a lone antimony adatom on otherwise adsorbate-free β-Si3N4(0001) was studied in HSE06+D3(BJ)//r2SCAN+rVV10 (remark: not checked against measurements; the surface is metastable, as it has a lower form), where its E_ads (vs. isolated atom, negative = bound) equals -3.244 eV.
Within r2SCAN+rVV10, the reaction O-GeCl3* + H2O → O-GeCl2(OH)* + HCl (co-reactant's ligand exchange; following O-H* + GeCl4 → O-GeCl3* + HCl; the grafted Ge is bonded to one O of the surface) on α-cristobalite SiO2(101) surface with 4.9 single silanol groups/nm² (1.63 nm² supercell) (remark: so low a frequency is only rough) is found to have a lower bound on the magnitude of the unstable-mode frequency at the transition state of 172 cm⁻¹.
The reaction Si-N + CH3OH → Si-OCH3 + H-N of one molecule with one Si-N bond in non-crystalline Si2N2O (average of 3 typical bonds) was studied in r2SCAN+rVV10 (remark: barely checked against measurements; a learned potential made the glass; probably about 0.2 eV too low, to judge by coupled cluster on molecules; at some sites the attacked bond doesn't fully break), where its energy of the activated complex relative to the free gas and the bare glass equals 3.11 eV.
tetragonal SrTiO3(001) with TiO2 termination, initially bare, after uptake of 5.0 HF/nm² (1.21 nm² surface cell) was studied in HSE06//r2SCAN+rVV10 (remark: a rebuilt layer, which a real surface needn't reach), where its vacuum-level shift ΔE_vac from the unmodified surface, with the slab-interior potential as reference equals 0.49 eV.
Within r²SCAN, interstitial N at the ⟨a+c⟩ mixed TD in AlN in #186 (b = 1/3⟨11-23⟩, line direction [0001], slip plane (1-100), lowest-energy core found, one defect every 10.0 Å along the line) is found to have a core-centre distance of the minimum-energy site, charge -1 of 2.2 angstrom and an excess Voronoi volume, in the undecorated dislocation core, of the lowest-energy site for defect charge -1 of 6.6 %.
Within dielectric-dependent range-separated hybrid r2SCAN, NO at the S site of a free-standing CdI2-type (1T) SnS2 monolayer (remark: a further charge may be stable) is found to have a ground-state charge for electron chemical potential at midgap of 0.00 e, a highest stable charge state of 1 e and a lowest stable charge state of -1 e.
carbon-doped 2H-WS2 (P63/mmc) at a doping level of 7.7×10²⁰ atoms/cm³ (2.08% S-site substitution) (non-SOC calculation, bulk layered phase, ordered array of charge-neutral dopants, undoped lattice constants from r2SCAN+rVV10) was studied in TASK on r2SCAN+rVV10 geometries (remark: not checked against measurements), where its energy shift of the bottom of the conduction band on doping, with the cores of the host atoms lined up equals 0.072 eV, its band-unfolding weight of the CBM state equals 91 % and its C-projected weight of the conduction-band edge equals 0.4 %.
Tantalum on the hafnium site next to yttrium on the zirconium site in HfZrO4 in #7 (polar orthorhombic phase, Hf and Zr in alternate (001) planes, charge -1, spin 1/2, about C1 symmetry, nucleus: O with 1 Ta at 2.14 Å, 2 Zr at 2.14 to 2.28 Å and 1 Hf at 2.22 Å, 2.14 Å from the atom with the most spin) was studied in PBEsol on HSE06 geometries, where its ¹⁷O Fermi contact term equals 1.62 MHz, its ¹⁷O dipolar hyperfine coupling T (A∥ = a_iso + 2T) equals -2.91 MHz, its ¹⁷O NQCC equals 0.98 MHz and its spin-up minus spin-down electron count in the atom's Voronoi cell equals 0.036 electrons.
Within r²SCAN, Cl_C at the C core of the vacancy-type Frank partial dislocation in SiC in #186 (4H polytype, b = 1/4[0001], u = ⟨11-20⟩, stacking-fault plane (0001), lowest-energy core model found, linear defect density 1 per 12.3 Å) (remark: this method missed its lab check in Si) is found to have a segregation energy from the bulk (charge state +3) to the dislocation core (charge state 0), Fermi level at mid-gap, sign chosen so that positive means attraction of 3.71 eV, a binding energy to the dislocation in charge state +1 (positive = attractive) of 3.71 eV and a binding energy to the dislocation in charge state 0 (positive = attractive) of 5.02 eV.
Within RPBE, a single Y adatom on Pd(111) (remark: the same calculation in r2SCAN+rVV10 missed its lab check on barriers; the slab's magnetism may be an artefact) is found to have a hopping barrier along the easiest diffusion direction of 0.091 eV.
Within RPBE ΔSCF on r2SCAN+rVV10 geometries, a C atom (in a molecule with no bond to the surface; bonded to 3 H and Al; one of 2 alike) of intact adsorbed AlMe2(OiPr) on Ru(0001) surface with a monolayer of hydrogen adsorbed at fcc hollow sites (adsorbate coverage of 0.99 per nm²) (remark: not checked against measurements; at best metastable, as a reacted form is lower) is found to have a C 1s core-level shift vs. C bonded to 3 H and Al in gaseous AlMe2(OiPr) (adsorbate-free surface work function added) of -1.70 eV.
O2* on Al/Ru-terminated RuAl(110) was studied in rev-vdW-DF2 (remark: some starts fell apart, so it may be short-lived), where its ΔZPE_ads equals 0.04 eV, its adsorbate net charge from Bader charge analysis equals -0.78 e, its work function change upon adsorption at one adsorbate per 1.01 nm² equals 0.37 eV and its maximum harmonic vibrational wavenumber of the adsorbate equals 678 cm⁻¹.
Boron on the gallium site next to calcium on the gallium site in α-GaN (total magnetic moment 2 μB for q = +1 and 1 μB for q = 0) was studied in DD-r2SCAN (remark: the same atoms are lower as another defect), where its ΔQ (+1/0) equals 1.93 amu^½ Å and its ΔR_max between charge states +1 and 0 equals 0.14 angstrom.
Within HSE06+D3(BJ), V_S near the a-HfO2/1L-MoS2 interface (1.5 Å into the monolayer MoS2 from interface 2, total charge 0, reaction: the S vacancy + H2 → 2 H on its cations) (remark: one path at one site in one model; not checked against measurements) is found to have a formation energy of the initial state from the neutral site and gas-phase H2 of -0.08 eV and an energy change from the isolated neutral site and gaseous H2 to the final state of -0.57 eV.
gaseous Co(C19H29Si) (C19H29Si has SMILES CC1=C(C)C(C[Si]([c-]2cccc2)(C(C)C)C(C)C)=C1C) (from the crystal with space group P21/c, 4 formula units per primitive cell) was studied in rev-vdW-DF2, where its dipole moment magnitude equals 1.16 D and its d_avg(Co–C) equals 2.011 angstrom.
Within r²SCAN, vacancy-mediated migration of yttrium in IrAl in #221 (substitutional on the Ir site, paired with V_Ir) (remark: not checked against measurements; the ideal crystal is unstable in this method; may not be converged with the cell's size) is found to have a solute–vacancy binding energy (positive = attractive) of 0.45 eV.
Within HSE06, interstitial O near the interface of amorphous La2O3 on amorphous SiO2 (4.4 Å into the amorphous La2O3 from interface 1, bonded to 2 La + 1 Si at charge +2, bonded to 2 La + 1 Si at charge -2) (remark: one site in one model; a metastable level; includes a wider rearrangement of the stack; the defect moves or rebonds away from this site; not converged with the cell's size; its depth differs with its charge; this method missed its lab check; includes rebonding) is found to have a ΔQ (+2/+1) of 11.2 amu^½ Å.
Within rev-vdW-DF2, Ni(CO)3* on Al/Ni-terminated NiAl(110) precovered with 12.8 Al*/nm² (surface cell area 0.94 nm²) (remark: the surface itself rearranges) is found to have a shortest Ni-Al distance (adsorbate Ni, surface Al) of 2.49 angstrom, a shortest C-Al distance (adsorbate C, surface Al) of 2.03 angstrom, a shortest O-Al distance (adsorbate O, surface Al) of 1.85 angstrom, a max. Ni-C bond length (adsorbate) of 1.98 angstrom and a max. C-O bond length (adsorbate) of 1.51 angstrom.
Within harmonic transition-state theory on r2SCAN+rVV10//rev-vdW-DF2, HCOOH* dissociation into HCO* and OH* on Cl-precovered Mo(321) (7.2 Cl/nm²) (surface cell area 1.11 nm²) (remark: the same calculation in rev-vdW-DF2 missed its lab check on clean surfaces' barriers; any barrier to entering the layer is left out) is found to have a decadic logarithm of the reactive sticking coefficient at 300 °C in the absence of blocking by the layer of 0.0.
Within r²SCAN, H interstitial in an amorphous In-Sn mixed oxide (In:Sn = 9:1 by moles of metal) (averaged over all O with 3 In and 1 Sn nearest neighbours) (remark: a learned potential made the glass; not checked against measurements) is found to have an energy relative to the mean O site, charge state +1 of 0.23 eV.
A Cl atom (in ClH2Si; bonded to Si; accepting an H bond from N) of the adsorbed product of the step N-H* + SiH2Cl2 → N-SiH2Cl* + HCl on NH2/H-terminated Si(100)-(2×1) (one of each per dimer, all NH2 on the same side of the dimer row) (adsorbate coverage of 0.85 per nm²) was studied in PBEsol ΔSCF on r2SCAN+rVV10 geometries (remark: its lab check passed, but had no case like this; the product may have lower forms), where its BE(Cl 2p3/2) relative to E_vac of the surface prior to adsorption (single-line experimental calibration) equals 204.16 eV.
A Hf atom (in C3H8HfN; bonded to N, and to 4 O of the surface) of the adsorbed product of the step O-H* + (O)2Hf(NEtMe)2* → (O)3Hf(NEtMe)* + HNEtMe (earlier: Hf(NEtMe)4 binds at O-H and loses NEtMe as HNEtMe, then the grafted group loses NEtMe as HNEtMe to another O-H) on hydroxylated monoclinic HfO2(001), with 7.6 bridging OH per nm² (coverage 0.95 per nm²) was studied in HSE06 ΔSCF on r2SCAN+rVV10 geometries (remark: its lab check passed, but had no case like this; the product may have lower forms; less sure for a transition metal in a compound), where its ΔBE(Hf 4f7/2) vs. the substrate peak equals -0.40 eV.
Within B3LYP-D4/C-PCM, intermediate 2 of the aqueous Ge(OH)-OGeOH + HF reaction (Ge-O bond breaking, cluster model of GeO) (3 further explicit waters, etchant at 1 mol/L, associative path; at this point: adduct) is found to have a germanium–oxygen separation along the bond to the leaving group of 1.874 angstrom, a new-bond length d(Ge–F) of 1.929 angstrom and an angle between the newly bound group and the leaving group at the reaction center of 92 deg.
In on P's site in zinc-blende InP in F-43m (net spin 1 μB at charge -1 and 0 μB at charge -2) was studied in HSE06, where its ΔQ (-1/-2) equals 3.09 amu^½ Å and its ΔR_max between charge states -1 and -2 equals 0.11 angstrom.